Simulation summary

| compound | space group | functional | remark | energy per atom referenced to the R-3m structure [meV/atom] |
|---|---|---|---|---|
| HfO<sub>4</sub>Zr | Cmmm, no. 65 | WC | doubtful: it includes the strain energy of another functional's geometry | 10.71 |
| TiS | Fm-3m | MACE-MPA-0 (machine-learned potential) | - | 163.5 |
| Mg<sub>3</sub>O<sub>4</sub>Zn | Pm-3m, no. 221 | LAK | doubtful: it includes the strain energy of another functional's geometry | 0.32 |
| FeNi<sub>3</sub> | Fm-3m, no. 225 | MEAM (force field) | - | 75.81 |
| BiNaS<sub>2</sub> | P4/mmm, no. 123 | MACE-MPA-0 (machine-learned potential) | - | 99.47 |
| SiSn | Pm-3m | SCAN | doubtful: it includes the strain energy of another functional's geometry | 417.1 |
| MgO | Fm-3m | r²SCAN | doubtful: it includes the strain energy of another functional's geometry | -66.72 |
| CdCl<sub>2</sub> | Fm-3m, no. 225 | PBE+D3(BJ) | - | 199.4 |
| HfO<sub>4</sub>Sn | P2<sub>1</sub>/c, no. 14 | MACE-MPA-0 (machine-learned potential) | - | -109.9 |
| Cd2SeTe | R3m | SCAN | doubtful: it includes the strain energy of another functional's geometry | -142.4 |
| HfNbO₄ | I4₁/a | r²SCAN | - | -31.43 |
| GeSb<sub>2</sub>Te<sub>4</sub> | I-4m2, no. 119 | GGA-PBE | doubtful: it includes the strain energy of another functional's geometry | 9.44 |
| ScAlN2 | I41/amd | MACE-MPA-0+D3(BJ) (machine-learned potential) | - | 58.72 |
| CoNaO<sub>2</sub> | P-3m1, no. 164 | optB86b-vdW+U | doubtful: it includes the strain energy of another functional's geometry | 44.99 |
| CrS<sub>2</sub> | I-42d, no. 122 | rev-vdW-DF2 | doubtful: the cells may be in different spin or electronic states, so their differences needn't come from the stated change | 192.6 |
| LiCoO2 | P63mc | GGA-PBE | - | 17.66 |
| wurtzite GeSi | - | GFN1-xTB (tight binding) | - | 31.76 |
| InN<sub>2</sub>Sc | Pna2<sub>1</sub>, no. 33 | r²SCAN | doubtful: it includes the strain energy of another functional's geometry | 34.29 |
| tetrataenite (FeNi) | - | r²SCAN | doubtful: it includes the strain energy of another functional's geometry | -91.90 |
| face-centered cubic Ag | - | GFN1-xTB (tight binding) | - | -2.72 |
| GaS | P6<sub>3</sub>/mmc, no. 194 | PBE+D3(BJ) | doubtful | 240.1 |
| zinc-blende InP | - | WC | doubtful: it includes the strain energy of another functional's geometry | -100.2 |
| CSi | P6<sub>3</sub>/mmc, no. 194 | r²SCAN+rVV10 | doubtful: it includes the strain energy of another functional's geometry | 116.6 |
| O<sub>4</sub>TiZr | Cmmm, no. 65 | WC | doubtful: it includes the strain energy of another functional's geometry | -90.60 |